Within GGA-PBE, Co₁₄Cr₃Pr₂ in R3̄m, No. 166 is found to have a lattice parameter along the a axis of 8.399 angstrom and a unit-cell parameter c of 12.11 angstrom.
CsSbP₂O₈ in P3̄, No. 147 (+1.6% uniaxial strain along [0001], other dimensions held) was studied in optB88-vdW, where its direction-averaged hole mass mh (harmonic mean) equals 2.618 m_0, its E_strain equals 0.632 meV per atom and its uniaxial stress (+ tensile, − compressive) equals 0.590 GPa.
Zn₂HgCdSe₄ in P3m1, No. 156 (P3m1 order with 30% unlike pairs) was studied in GGA-PBEsol (remark: doubtful: the gap is so narrow that the bands may be crossed or inverted), where its calculated band-gap energy equals 0.09 eV.
Within GGA-PBE, AuCoMg in Amm2, No. 38 (at 2.5 GPa) is found to have a lattice parameter along the a axis of 4.304 angstrom, a b lattice parameter of 8.517 angstrom, a unit-cell parameter c of 5.027 angstrom, a mass density of 10.10 g/cc, a mean nearest-neighbor separation of 2.592 angstrom and a shortest Mg–neighbor distance in the first coordination shell of 2.673 angstrom.
Al₂Nb₅C₃ in R3̄m, No. 166 was studied in SevenNet-l3i5 (machine-learned potential), where its lowest zone-center optical phonon frequency (negative if imaginary) equals 52.53 1/cm.
Sr2CaWO6 in P21/c was studied in GGA-PBE (remark: doubtful: it includes the strain energy of another functional's geometry), where its ΔEf equals -2.84 eV/atom.
Within RPBE, AuIn₂Sb₃ in Cm, No. 8 (P1 order) (remark: doubtful: it includes the strain energy of another functional's geometry) is found to have an energy difference ΔE with respect to the Imm2 ordered configuration of -4.136 meV per atom.
Hf2Zr3O10 in C2/m was studied in r²SCAN (remark: doubtful), where its direction-averaged hole mass mh (harmonic mean) equals 0.711 m_0.
Within MEAM (force field), Ni₇Pd in P2/m, No. 10 is found to have a lowest zone-center optical phonon frequency (negative if imaginary) of 98.35 1/cm.
Within PET-MAD-S 1.6 (machine-learned potential), Ru₄NbMoTi₂ in Pmmm, No. 47 (-3.6% biaxial strain in the (100) plane) is found to have an average volume per atom of 14.5 A^3/atom.
PdCuNa₄F₈ in P1̄, No. 2 (-0.8% biaxial strain in the (100) plane) was studied in HSE, where its max. atomic spin moment ms equals 0.813 μ_B.
Experiment gives SiO2 (quartz, P3121) a band gap of 9.0 eV (approximate). orthorhombic tridymite (SiO₂) in C222₁, No. 20 was studied in HSE06@PBE, where its calculated band-gap energy equals 7.34 eV.